DFT results

Q: What does LDA give for HfPt3Se5Te3 (P3m1, #156)?
A: The density of states within about 0.4 eV of the Fermi level is 0.326 states/eV per atom.

Q: What does r2SCAN+rVV10 give for 4Hb-tantalum disulfide?
A: The density of states within about 0.4 eV of the Fermi level is 0.504 states/eV per atom.

Task: estimate the r2SCAN result for palladium antimonide (Cmcm, #63).
Answer: density of states within about 0.4 eV of the Fermi level 0.427 states/eV per atom

Task: estimate the optB86b-vdW result for Cr5B3 (I4/mcm, #140) (+1.5% biaxial strain in the (001) plane, other dimensions held).
Answer: density of states within about 0.4 eV of the Fermi level 0.861 states/eV per atom

Task: estimate the PBEsol result for Y3ZnGa2 (I4/mmm) (-1.5% biaxial strain in the (001) plane).
Answer: density of states within about 0.4 eV of the Fermi level 0.591 states/eV per atom, energy relative to the unstrained cell 3.176 meV/atom and mean in-plane stress, positive in tension -1.345 GPa

Task: estimate the PBEsol result for GdY3Ti4O12 (Pm, #6) (remark: not the ground state).
Answer: density of states within about 0.4 eV of the Fermi level 0.578 states/eV per atom, spin polarisation near the Fermi level 11.26 % and largest spin moment on one atom 6.758 μB

Task: estimate the optPBE-vdW result for Ti9Zn3CN2 (P-3m1, #164).
Answer: density of states within about 0.4 eV of the Fermi level 0.681 states/eV per atom

Task: estimate the optB86b-vdW result for C20H20F6O4PS12 (P-1, #2) (+1.5% uniaxial strain along [010]).
Answer: density of states within about 0.4 eV of the Fermi level 0.069 states/eV per atom

Task: estimate the LDA+SOC result for USbBi (P4/nmm, #129) (+1.2% biaxial strain in the (001) plane).
Answer: density of states within about 0.4 eV of the Fermi level 1.769 states/eV per atom, largest spin moment on one atom 1.469 μB and largest orbital moment on one atom, in size 2.818 μB

Task: estimate the AM05 result for ZrNbC (P-3m1, #164).
Answer: density of states within about 0.4 eV of the Fermi level 0.748 states/eV per atom

Task: estimate the PBEsol result for Ti5C6 (Cmmm, #65).
Answer: density of states within about 0.4 eV of the Fermi level 0.386 states/eV per atom

Task: estimate the SCAN+rVV10 result for Fe2ZnGa (I4/mmm, #139).
Answer: density of states within about 0.4 eV of the Fermi level 0.402 states/eV per atom and largest spin moment on one atom 2.613 μB

Q: What does PBEsol give for SrPdSn2 (Pnma, #62) (on the lattice of BaPdSn2) (remark: doubtful)?
A: The density of states within about 0.4 eV of the Fermi level is 0.427 states/eV per atom.

Q: What does AM05 give for CaGaP2O8 (C2/m, #12) (on the lattice of BaGaP2O8)?
A: The density of states within about 0.4 eV of the Fermi level is 0.663 states/eV per atom.

Task: estimate the TM result for BaPbUCoO6 (P4/nmm) (remark: doubtful).
Answer: density of states within about 0.4 eV of the Fermi level 0.503 states/eV per atom and spin polarisation near the Fermi level -20.32 %

Q: What does r2SCAN+SOC give for IrCo3Ni (Imm2, #44)?
A: The density of states within about 0.4 eV of the Fermi level is 1.044 states/eV per atom, the largest spin moment on one atom is 1.938 μB and the largest orbital moment on one atom, in size is 0.098 μB.

Task: estimate the HSE06 result for Ti2TaMoC3 (P-1, #2) (+1% biaxial strain in the (010) plane).
Answer: density of states within about 0.4 eV of the Fermi level 0.327 states/eV per atom, energy relative to the unstrained cell 3.278 meV/atom and mean in-plane stress, positive in tension 4.572 GPa

Q: What does TASK give for Nb7Ni (R-3m, #166) (+1% uniaxial strain along [11-20])?
A: The density of states within about 0.4 eV of the Fermi level is 0.878 states/eV per atom.

Q: What does MS0 give for CaTaO3 (I4/mcm, #140) (on the lattice of SrTaO3)?
A: The density of states within about 0.4 eV of the Fermi level is 0.290 states/eV per atom.

Q: What does r2SCAN give for Co4Pd5PtNi2 (P1, #1) (P1 order with 25% unlike pairs)?
A: The density of states within about 0.4 eV of the Fermi level is 0.842 states/eV per atom, the spin polarisation near the Fermi level is -64.82 %, the largest spin moment on one atom is 2.178 μB and the energy relative to the P1 order with 40% unlike pairs is -10.49 meV/atom.

Task: estimate the PBEsol result for Ca5Au2 (C2/c, #15) (-3.6% uniaxial strain along [010], other dimensions held).
Answer: density of states within about 0.4 eV of the Fermi level 0.840 states/eV per atom, energy relative to the unstrained cell 6.135 meV/atom and uniaxial stress, positive in tension -1.673 GPa

Task: estimate the r2SCAN result for MgFePd6 (Fmm2, #42).
Answer: density of states within about 0.4 eV of the Fermi level 0.733 states/eV per atom, spin polarisation near the Fermi level -33.55 % and largest spin moment on one atom 3.531 μB

Q: What does HSEsol give for FeRuN4 (P21212)?
A: The density of states within about 0.4 eV of the Fermi level is 0.175 states/eV per atom.

Task: estimate the r2SCAN+D3(BJ) result for TiNb2MoS8 (Imm2, #44) (at 0.5 GPa).
Answer: density of states within about 0.4 eV of the Fermi level 0.612 states/eV per atom